Pd$_5$Ge in C2/m by r2SCAN -> permittivity at 633 nm (ε1) -10, permittivity at 633 nm (ε2) 20
SrCrTi(PO$_4$)$_3$ in R3c by r²SCAN+U -> gap slope with pressure 1.4 meV/GPa, calculated gap slope with log volume -0.19 eV, calculated least direct gap slope with log volume -0.52 eV, log moment slope with log volume 0.08, hydrostatic bulk modulus 136 GPa
AgAl3 in P-1 by r2SCAN -> interband ε2 (0.5 eV) 178, interband ε2 (0.75 eV) 91, interband ε2 (1 eV) 53, interband ε2 (1.25 eV) 36, interband ε2 (1.5 eV) 27, interband ε2 (2 eV) 23
Ag$_4$BiSb in F$\bar{4}$3m by r2SCAN -> density 9.93 g/cm³
CsBaFe$_2$Br$_8$ in P1 by r²SCAN+U+rVV10 -> electrons per atom (filled shells, Br 4p) 5.6, band centre from the valence band top (filled shells, Br 4p) -2.34 eV
Hf$_3$Ti$_3$CoTe$_2$ in P$\bar{6}$2m by r2SCAN -> states at the Fermi level 0.59 per eV per atom
Ni(O2)Cl in P-1 by HSE06 -> calculated band gap 1.13 eV
Y$_3$Mg$_2$Zr$_2$ in Cmmm by r2SCAN -> mean Bader basin volume (Y) 23.4 Å³, mean Bader basin volume (Mg) 29.2 Å³, mean Bader basin volume (Zr) 32.1 Å³